a-SiO2 slab with 4.1 surface OH per nm², tetrakis(dimethylamido)zirconium adsorbed, surface cell area 1.45 nm², p = 10 Pa by transition-state theory on r2SCAN+rVV10 (remark: not checked against measurements; one patch of a glass that a learned potential made; the slab has a lower form) → log10 of the equilibrium fractional coverage of the molecular (non-dissociated) precursor state at 250 °C, ignoring its reactions -4.5
bare Ru(0001), bis(2,4-dimethylpentadienyl)ruthenium adsorbed on a full inhibitor layer of acetic acid (bound by AcOH → C2H3O2* + ½ H2; 7.6 per nm²), less one molecule per cell,, 1.57 nm² cell, gas at 10 Pa by transition-state theory on r2SCAN+rVV10 (remark: not checked against measurements; with estimated vibrations) → log10 of the equilibrium fractional coverage of the molecular (non-dissociated) precursor state at 250 °C, ignoring its reactions -10.1